compound  case  functional  remark  work function with the adsorbate present [eV]
bare Cu(110)  adsorbed product of the step MoCl5 → MoCl4* + Cl*, coverage 0.93 per nm²  r2SCAN on r2SCAN+rVV10 geometries  the product may have lower forms  5.06
bare CoSi2(111) slab whose topmost trilayer is Si–Co–Si  intact adsorbed AlMeCl2, coverage 0.91 per nm²  r2SCAN on r2SCAN+rVV10 geometries  at best metastable, as a reacted form is lower  4.99
bare TiN(100)  intact adsorbed CF, coverage 0.86 per nm²  r2SCAN on r2SCAN+rVV10 geometries  at best metastable, as a reacted form is lower  3.27
pristine Ir(111)  adsorbed product of the step MoO2Cl2 → MoOCl2* + O*, coverage 0.98 per nm²  r2SCAN on r2SCAN+rVV10 geometries  the product may have lower forms  5.47
pristine Pd(111)  reacted H2 (split into 2 × H (on Pd)), coverage 0.95 per nm²  r2SCAN on r2SCAN+rVV10 geometries  other products may be lower  5.31
bare C54-TiSi2(001)  reacted W(CO)6 (split into C6O5W (on Si and Ti) and O (on Si and Ti)), coverage 0.64 per nm²  r2SCAN on r2SCAN+rVV10 geometries  the thin slab distorts; the surface is metastable, as it has a lower form; other products may be lower  4.35